DFT results

Formula, System, Theory, Remark, Result
"free-standing HfO2 slab (parent phase: tetragonal P42/nmc, orientation: (100), cation layers: 4)", "pristine surface, indexed using lattice parameters 3.6, 3.6 and 5.2 Å", PBEsol in Quantum ESPRESSO on r²SCAN+rVV10 geometries, "not checked against measurements; the film left that phase as it relaxed, and what it became depends on the search", "surface excess energy per unit area relative to the parent crystal, averaged over both sides 1.169 J/m²"
vacuum-separated ZrO2 (001) slab containing 6 cation planes and constructed from the non-centrosymmetric orthorhombic structure (space group Pca2_1), "polar c axis, 1 O replaced by NH per 27 Å² cell on each surface, faces labeled by the as-cut polarization", r²SCAN+rVV10, "not checked against measurements; the film left that phase as it relaxed, and what it became depends on the search", "surface excess energy per unit area, averaged over the top and bottom surfaces and referenced to the crystal and free NH3 and H2O at 0 K 2.406 J/m²; total energy referenced to the monoclinic (P21/c) bulk crystal and isolated NH3 and H2O at T = 0 K 702.8 meV per cation"
a free-standing (111) film of 5 cation layers cut from polar orthorhombic (Pca21) Hf0.5Zr0.5O2, "polar axis c, Hf and Zr in alternate planes, with 2 H2O taken up on each face per 45 Å² cell", one-shot HSE06 on r²SCAN+rVV10 orbitals and geometries, not checked against measurements; includes the effect of the field from its faces' net charge, "surface excess energy per unit area relative to the parent crystal and gaseous H2O at 0 K, averaged over both sides 0.433 J/m²; energy with respect to the bulk monoclinic (P21/c) phase and isolated H2O at 0 K 188.9 meV per cation"